DFT results

* hexagonal Hf₃Ru₃As₂P [P-6, No. 174], under biaxial strain of -3% in the (11-20) plane: PBEsol (remark: doubtful) E(ε) − E(0) 34.67 meV/atom